{"formula": "MgO (100) grown on Na3OCl (100)", "xc": "r2SCAN+rVV10", "work of separation W_sep [J m-2]": 0.501, "shortest interfacial contact distance [Å]": 2.14, "interface dipole Δ [eV]": 0.665}
{"formula": "SiGe (110)/Bi2Sn2O7 (110) heterojunction", "xc": "r2SCAN+rVV10 with HSE06 band edges", "valence-band offset (film minus the substrate) [eV]": 2.68, "conduction-band offset (film minus the substrate) [eV]": 0.176}
{"formula": "AlInP2 (100) [zincblende (110)]/BeSe (100) heterojunction", "xc": "r2SCAN+rVV10 with HSE06 band edges", "valence-band offset (film minus the substrate) [eV]": 0.952, "conduction-band offset (film minus the substrate) [eV]": -0.197}
{"formula": "Sr2Nb5O9 (001) grown on Th3P4 (100)", "xc": "r2SCAN+rVV10", "remark": "this method failed a lab check: work of separation", "work of separation W_sep [J m-2]": 1.44}